Computed values

According to HSE06+D3(BJ), In<sub>2</sub>Ga<sub>2</sub>Te<sub>5</sub>Se [Cm] has a formation energy of -0.38 eV per atom.

According to DFT-r2SCAN, Be<sub>2</sub>Si<sub>2</sub>AsP<sub>3</sub> [C2] has a mean electronic relative permittivity of 8.941 and a long-wavelength refractive index (mean over directions) of 2.990.